| Compound | Space group | Method | Result |
|---|---|---|---|
| CaLa2Ag6 | #191 | OFR2 | mean density of states in a window of roughly ±0.2 eV centred on EF 0.754 states/eV per atom |
| Mg2ZnSe2Te | #119 | HSE06 | unit-cell edge length a 4.255 Å; unit cell dimension c 18.16 Å; calculated density 4.035 g cm⁻³; nearest-neighbor distance averaged over all atoms 2.575 Å; min. Te–1NN distance 2.747 Å; d_max from Te to its first coordination shell 2.747 Å |